{"compound": "c-elemental silicon", "system": "(S_Si–Au_Si) defect complex, charge 0, spin 1/2, about Cs symmetry, nucleus: Si with 4 Si at 2.32 to 2.36 Å, 3.83 Å from the atom with the most spin, mean of 2 alike", "method": "hybrid DFT (HSE06)", "remark": "the isotropic part lacks core polarization", "²⁹Si Fermi contact term [MHz]": -19.6, "²⁹Si anisotropic HFCC A_aniso (A∥ = A_iso + 2A_aniso) [MHz]": -2.45}
{"compound": "4H-SiC", "space_group": "P63mc", "system": "S on C's site next to interstitial F, 4H polytype, charge 0, spin 1/2, on the hexagonal site of C, about Cs symmetry, nucleus: Si with 3 C at 1.84 to 1.85 Å and 1 S at 2.16 Å, with the most spin", "method": "hybrid DFT (HSE06)", "remark": "probably depends on the cell's size; the isotropic part lacks core polarization", "²⁹Si Fermi contact term [MHz]": -41.7, "²⁹Si anisotropic HFCC A_aniso (A∥ = A_iso + 2A_aniso) [MHz]": -20.9}